DFT results

- In5Te3 in Cmcm: r²SCAN+rVV10 interband ε2 (3 eV) 20, interband ε2 (5 eV) 5.5
- PtPd in Pmmn: HSE06 hybrid DFT calculated band gap 0.0 eV
- K2MoO2(P2O7) in C2/c: HSE06 hybrid DFT calculated band gap 4.5 eV
- Ir2Ni5Co2 in P-1: r2SCAN meta-GGA magnetisation 0.97 T, spin polarisation at Fermi level -55 %
- InFeLa4 in Immm: r2SCAN meta-GGA volume 30 Å³ per atom
- Ti4Ge2CN in P-3m1: r2SCAN meta-GGA absorption of a small sphere in water (400 to 700 nm) 14 μm²/μm³, absorption of a small sphere in water (700 to 1350 nm) 6.3 μm²/μm³
- MoInO4 in Cmmm: r²SCAN+U mean Bader charge (In) 2.04 e, mean Bader charge (Mo) 2.70 e, mean Bader charge (O) -1.18 e
- C8H7CoNO5 in P-1: r²SCAN+rVV10 gap slope with pressure -30.8 meV/GPa, calculated gap slope with log volume 0.71 eV, calculated least direct gap slope with log volume 0.71 eV, log moment slope with log volume -0.02, hydrostatic bulk modulus 23.2 GPa
- Cu2Bi4LaSr3O12 in P1: r²SCAN+rVV10 elastic constant (C44) 17.4 GPa, elastic constant (C55) 28.5 GPa, elastic constant (C66) 51.4 GPa, elastic constant (C14) -1.4 GPa, elastic constant (C15) 1.0 GPa, elastic constant (C16) 2.9 GPa
- Y6As2PS3 in C2/m: r2SCAN meta-GGA elastic constant (C44) 90.3 GPa, elastic constant (C55) 50.6 GPa, elastic constant (C66) 47.9 GPa, elastic constant (C15) 20.0 GPa, elastic constant (C25) -9.8 GPa, elastic constant (C35) -6.9 GPa
- Ga4Ce3Cl in I4/mcm: r2SCAN meta-GGA electrons per atom (filled shells, Ce 5d) 2.0, band centre from the Fermi level (filled shells, Ce 5d) -2.49 eV, electrons per atom (filled shells, Ce 4f) 1.2, band centre from the Fermi level (filled shells, Ce 4f) -0.48 eV, electrons per atom (filled shells, Ga 4s) 1.1, band centre from the Fermi level (filled shells, Ga 4s) -6.25 eV
- K2Cu3ZnP3O12F in P21/m: r²SCAN+U electrons per atom (filled shells, P 3p) 1.1, band centre from the valence band top (filled shells, P 3p) -5.05 eV, electrons per atom (filled shells, O 2p) 5.1, band centre from the valence band top (filled shells, O 2p) -2.87 eV, electrons per atom (filled shells, F 2p) 5.7, band centre from the valence band top (filled shells, F 2p) -3.69 eV
- YbCa3N2I2 in P3m1: r2SCAN meta-GGA electron mass (in the ab plane) 0.59 m_e, electron mass (along c) 2.3 m_e
- Au3Cs2H6 in C2/m: r2SCAN meta-GGA colour CIELAB (L*) 44, colour CIELAB (a*) 10, colour CIELAB (b*) -14, colour CIELAB (C*) 17
- Cr2BaS3 in Cmcm: r2SCAN meta-GGA volume 23 Å³ per atom
- Bi2Au9Ca in P63/mmc: r2SCAN meta-GGA wavelength (dip in reflectance) 420 nm, reflectance (dip in reflectance) 51 %